a-In–Ga–Zn–O with cation ratio In:Ga:Zn = 10:1:1, O atom (bonded to 2 In and 1 Ga; 3.59 Å from the defect) at an O vacancy with one H 2.7 Å away (charge -1; as H on metal; the missing O was bonded to 3 In; the metals nearest to the vacant site are Ga at 1.6 Å, In at 2.1 Å, In at 2.1 Å, In at 2.2 Å and In at 3.9 Å) / LAK on r2SCAN geometries (remark: such values missed their lab check; a learned potential made the glass; it may ionize in a larger cell; metals trap two of the electrons, and in HSE06 such forms are almost never as stable as charge +1) / ¹⁷O quadrupolar coupling constant C_Q: 4.08 MHz
amorphous GaZnO_x (Ga/Zn = 1/5), O atom (bonded to 4 Zn; 3.55 Å from the defect) at an O vacancy (charge 0; the missing O was bonded to 4 Zn; nearest metals Zn at 1.5 Å, Zn at 1.7 Å, Zn at 2.4 Å, Zn at 2.9 Å and Zn at 3.0 Å) / LAK on r2SCAN geometries (remark: such values missed their lab check; a learned potential made the glass; includes a lasting rearrangement of the glass) / ¹⁷O quadrupolar coupling constant C_Q: -1.71 MHz
a-In–Ga–Zn–O with cation ratio In:Ga:Zn = 2:1:3, O atom (bonded to 1 In and 3 Zn; 3.55 Å from the defect) at an O vacancy (charge +2; the missing O was bonded to 1 In, 1 Ga and 2 Zn; nearest metals Zn at 2.1 Å, Zn at 2.3 Å, In at 2.4 Å, Ga at 2.4 Å and Zn at 3.3 Å) / LAK on r2SCAN geometries (remark: such values missed their lab check; a learned potential made the glass) / ¹⁷O quadrupolar coupling constant C_Q: -3.06 MHz
amorphous Ga-Zn oxide (Ga:Zn = 2:1), O atom (bonded to 3 Ga; 3.03 Å from the defect) at an O vacancy holding one H (charge +1; as H on metal; the missing O was bonded to 2 Ga and 1 Zn; nearest metals Ga at 1.7 Å, Zn at 3.0 Å, Ga at 3.0 Å, Ga at 3.2 Å and Ga at 3.5 Å) / r²SCAN (remark: such values missed their lab check; a learned potential made the glass; includes a lasting rearrangement of the glass) / ¹⁷O quadrupolar coupling constant C_Q: 4.67 MHz / quadrupole asymmetry parameter η: 0.78
amorphous In-Zn oxide (In:Zn = 2:1), O atom (bonded to 3 In and 1 Zn; 3.42 Å from the defect) at interstitial H (charge -1; as H on metal; nearest metals Zn at 1.7 Å, In at 1.9 Å, Zn at 2.8 Å, Zn at 3.0 Å and Zn at 3.4 Å) / LAK on r2SCAN geometries (remark: such values missed their lab check; a learned potential made the glass; usually not the lowest form at this charge; includes a lasting rearrangement of the glass; the sign means little, as η is near 1) / ¹⁷O quadrupolar coupling constant C_Q: 2.50 MHz
a-In–Ga–Zn–O with cation ratio In:Ga:Zn = 1:2:1, O atom (bonded to 2 In and 1 Ga at 1.82 to 2.09 Å), melt-quench model no. 8, without defects / r2SCAN with semicore states (remark: such values missed their lab check; a learned potential made the glass) / ¹⁷O quadrupolar coupling constant C_Q: 5.20 MHz
a-In–Ga–Zn–O with cation ratio In:Ga:Zn = 4:1:1, O atom (bonded to 1 In and 3 Zn at 1.92 to 2.12 Å), melt-quench model no. 7, without defects / LAK on r2SCAN geometries (remark: such values missed their lab check; a learned potential made the glass) / ¹⁷O quadrupolar coupling constant C_Q: 3.27 MHz
amorphous GaZnO_x (Ga/Zn = 1/2), O atom (bonded to 1 Ga and 3 Zn; 3.35 Å from the defect) at an O vacancy (charge 0; the missing O was bonded to 1 Ga and 3 Zn; nearest metals Zn at 1.6 Å, Zn at 1.7 Å, Ga at 1.8 Å, Zn at 2.3 Å and Zn at 3.5 Å) / LAK on r2SCAN geometries (remark: such values missed their lab check; a learned potential made the glass) / ¹⁷O quadrupolar coupling constant C_Q: 2.30 MHz
amorphous In-Ga oxide (In:Ga = 3:1), O atom (bonded to 3 In and 1 Ga; 3.66 Å from the defect) at an O vacancy (charge +2; the missing O was bonded to 2 In and 2 Ga; nearest metals Ga at 2.0 Å, Ga at 2.1 Å, In at 2.6 Å, In at 2.7 Å and In at 3.6 Å) / HSE06 on r2SCAN geometries (remark: such values missed their lab check; a learned potential made the glass) / ¹⁷O quadrupolar coupling constant C_Q: -1.59 MHz
amorphous GaZnO_x (Ga/Zn = 5/1), O atom (neighbours Ga at 1.85 Å (which has 4 O), Ga at 1.90 Å (4 O), Ga at 1.94 Å (3 O); 2.88 Å from the defect) at an O vacancy (charge 0; the missing O was bonded to 2 Ga and 1 Zn; nearest metals Ga at 1.6 Å, Ga at 1.7 Å, Zn at 2.6 Å, Ga at 3.0 Å and Ga at 3.3 Å) / r²SCAN (remark: such values missed their lab check; a learned potential made the glass) / ¹⁷O quadrupolar coupling constant C_Q: 5.65 MHz / quadrupole asymmetry parameter η: 0.45
amorphous InGaO_x (In/Ga = 1/5), O atom (bonded to 1 In and 3 Ga; to 3 Ga without the defect; 3.33 Å from the defect) at an O vacancy (charge +2; the missing O was bonded to 3 Ga; nearest metals Ga at 1.8 Å, Ga at 2.3 Å, Ga at 2.4 Å, Ga at 2.5 Å and In at 3.5 Å) / HSE06 on r2SCAN geometries (remark: such values missed their lab check; a learned potential made the glass) / ¹⁷O quadrupolar coupling constant C_Q: 2.60 MHz
InGaZnO4 (amorphous, low density, 4.75 g/cm³), O atom (of a hydroxyl; neighbours Ga at 2.05 Å (which has 5 O), Zn at 2.15 Å (4 O), In at 2.33 Å (5 O); H at 0.972 Å; 0.97 Å from the defect) at interstitial H (charge +1; as a hydroxyl; nearest metals Ga at 2.4 Å, Zn at 2.6 Å, In at 2.7 Å, Ga at 3.2 Å and Zn at 3.3 Å) / r²SCAN (remark: such values missed their lab check; a learned potential made the glass; includes a lasting rearrangement of the glass) / ¹⁷O quadrupolar coupling constant C_Q: -5.51 MHz / quadrupole asymmetry parameter η: 0.62
a-In–Ga–Zn–O with cation ratio In:Ga:Zn = 3:2:1, O atom (bonded to 3 In and 1 Ga; 2.49 Å from the defect) at an O vacancy holding one H (charge -1; as H on metal; the missing O was bonded to 2 In, 1 Ga and 1 Zn; nearest metals Ga at 1.6 Å, In at 2.1 Å, In at 2.2 Å, Zn at 2.9 Å and Zn at 3.0 Å) / r²SCAN (remark: such values missed their lab check; a learned potential made the glass; it may ionize in a larger cell; metals trap two of the electrons, and in HSE06 such forms are almost never as stable as charge +1) / ¹⁷O quadrupolar coupling constant C_Q: -2.12 MHz / quadrupole asymmetry parameter η: 0.81
amorphous InZnO_x (In/Zn = 1/3), O atom (bonded to 2 In and 2 Zn at 1.92 to 2.10 Å), melt-quench model no. 5, without defects / r2SCAN with semicore states (remark: such values missed their lab check; a learned potential made the glass) / ¹⁷O quadrupolar coupling constant C_Q: 1.97 MHz
amorphous InZnO_x (In/Zn = 5/1), O atom (bonded to 3 In and 1 Zn at 2.05 to 2.33 Å), melt-quench model no. 7, without defects / r2SCAN with semicore states (remark: such values missed their lab check; a learned potential made the glass) / ¹⁷O quadrupolar coupling constant C_Q: 1.78 MHz
amorphous In-Ga oxide (In:Ga = 1:2), O atom (bonded to 1 In and 2 Ga at 1.85 to 2.14 Å), defect-free, quenched sample 3 / r2SCAN with semicore states (remark: such values missed their lab check; a learned potential made the glass) / ¹⁷O quadrupolar coupling constant C_Q: 4.31 MHz